r²SCAN predicts that Mg2Pd4In3 in P-3m1 has a states at the Fermi level of 0.33 per eV per atom.

HSE06 gives NaTl4Br5 in Immm a calculated least direct gap of 3.01 eV, a calculated band gap with spin-orbit coupling of 2.50 eV and a calculated least direct gap with spin-orbit coupling of 2.78 eV.

r2SCAN shifted to the HSE06 gap predicts that Er3GaS6 in Cmc21 has a refractive index at 589 nm (along a) of 2.56, a refractive index at 589 nm (along b) of 2.51 and a refractive index at 589 nm (along c) of 2.57.

r²SCAN predicts that BaCu5Au7 in Imm2 has an interband ε2 (3 eV) of 8.6 and an interband ε2 (5 eV) of 4.7.

r²SCAN predicts that BaRh6Si4 in P-6m2 has a colour CIELAB (L*) of 80, a colour CIELAB (a*) of -2, a colour CIELAB (b*) of 6 and a colour CIELAB (C*) of 7.

r2SCAN+rVV10 shifted to the HSE06 gap gives Li2IBr·2H2O in Pmm2 a refractive index at long wavelengths of 1.77, an electronic permittivity of 3.13, a refractive index at 589 nm of 1.80, a birefringence at long wavelengths of 0.076, a birefringence at 589 nm of 0.081 and a Abbe number of 34.

r²SCAN predicts that Cu2Au8Sn in Cmmm has a nearest neighbours (Cu–Cu) of 2.47 Å, a nearest neighbours (Cu–Au) of 2.56 Å, a nearest neighbours (Au–Au) of 2.74 Å and a nearest neighbours (Au–Sn) of 2.77 Å.

r²SCAN predicts that Y2RhPtIn4 in Amm2 has a permittivity at 633 nm (ε1) of -0.69 and a permittivity at 633 nm (ε2) of 18.